First-principles data

The reaction C4H7O2* → C4H7O* + O* at a full inhibitor layer of butanoic acid (bound by nPrCOOH → C4H7O2* + ½ H2; 6.3 per nm²) on clean ruthenium (0001) surface (A = 1.57 nm² per cell) was studied in transition-state theory on rev-vdW-DF2//r²SCAN+rVV10 (remark: r2SCAN+rVV10 missed its lab check on layers' densities and losses; the products may lie far above their lowest places), where its log10 of the back-reaction rate constant in s⁻¹ at 250 °C equals 10.2.
Within transition-state theory on r²SCAN+rVV10, the reaction C4H9S* → C4H9* + S* at a full inhibitor layer of butanethiol (bound by BuSH → C4H9S* + ½ H2; 6.1 per nm²) on clean cobalt (0001) surface (A = 1.47 nm² per cell) (remark: this method missed its lab check on layers' densities and losses; other bonds change too; the products may lie far above their lowest places) is found to have a log10 of the back-reaction rate constant in s⁻¹ at 250 °C of 12.6.
Within transition-state theory on r²SCAN+rVV10, the reaction Ru(tmm)(CO)3 → Ru(tmm)(CO)2* + CO* (Ru(tmm)(CO)3 = tricarbonyl(trimethylenemethane)ruthenium) at a full inhibitor layer of trimethoxy(propyl)silane (bound by Si(nPr)(OMe)3 → SiC5H13O2* + CH2O* + ½ H2; 2.0 per nm²) on clean tungsten (110) surface (1.48 nm² surface unit cell, gas-phase pressure of 10 Pa) (remark: not checked against measurements; a spectator ligand has slipped on or left its metal; from a constrained structure, not a true saddle; other bonds change too; the inhibitors move aside, over an unknown barrier; the top may be a constrained point on the way into the layer; with estimated vibrations) is found to have a log10 of the back-reaction rate constant in s⁻¹ at 250 °C of 1.2.
The reaction Mo(cht)(CO)3 → Mo(cht)(CO)2* + CO* (Mo(cht)(CO)3 = tricarbonyl(cycloheptatriene)molybdenum) at a full inhibitor layer of butanethiol (bound by BuSH → C4H9S* + ½ H2; 5.9 per nm²), less one molecule per cell, on bare Mo(110) (1.54 nm² cell, gas at 10 Pa) was studied in transition-state theory on r²SCAN+rVV10 (remark: not checked against measurements; a higher saddle may lie on the way; a spectator ligand has slipped on or left its metal; from a constrained structure, not a true saddle; other bonds change too; the inhibitors move aside, over an unknown barrier; the top may be a constrained point on the way into the layer; with estimated vibrations), where its log10 of the back-reaction rate constant in s⁻¹ at 250 °C equals -7.3.